HSE06-D3(BJ) on r²SCAN+rVV10 geometries gives SnSSe (Se-Sn-S from the top) on GaSe in the AbbA CaB stacking (stacking notation starts at the bottom, capitals mark anions, common in-plane lattice imposed on the layers) (remark: not checked against measurements; sensitive to the layer spacing, which this method didn't relax) an energy relative to AbbA BcA stacking of 8.37 meV per unit cell.

r²SCAN+rVV10 gives a parallel bilayer of CdI2-type ZnBr2 on GaSe midway between AbbA BcA and AbbA CaB stacking (stacking notation starts at the bottom, capitals mark anions, common in-plane lattice imposed on the layers) (remark: not checked against measurements) an energy relative to AbbA BcA stacking of 12.57 meV per unit cell, an interlayer spacing between the facing atomic planes of 3.422 Å and an electrostatic potential step (vacuum above minus below) of 66.8 mV.